Computed values

With PW6B95-D3(BJ)//ωB97X-D3(BJ), we obtain for the gas-phase protolysis SiHCl2OH + H2O → SiCl2(OH)2 + H2 a ΔrH(298 K) of -98.5 kJ mol⁻¹.
Calculations on the gas-phase ligand exchange Zr(N(CH3)2)4 + AlH3 → ZrH(N(CH3)2)3 + AlH2(N(CH3)2) with r2SCAN-D4//ωB97X-D3(BJ) (remark: not checked against measurements) yield a ΔrH(298 K) of -6.9 kJ mol⁻¹.
With r2SCAN-D4//ωB97X-D3(BJ), we obtain for the reaction of Hf(NH2)F3 with NH3 to form Hf(NH2)2F2 and HF in the gas phase (remark: the same calculation in ωB97M-V missed its lab check on transition metals' reaction enthalpies) a ΔrH(298 K) of 116.3 kJ mol⁻¹.
With CCSD(T)//ωB97X-D3(BJ), we obtain for the vapor-phase oxidative addition (OA) step RhCl(CO) + H2S → RhH(SH)Cl(CO) (remark: the same calculation in ωB97M-V missed its lab check on transition metals' reaction enthalpies) a ΔrH(298 K) of -120.0 kJ mol⁻¹.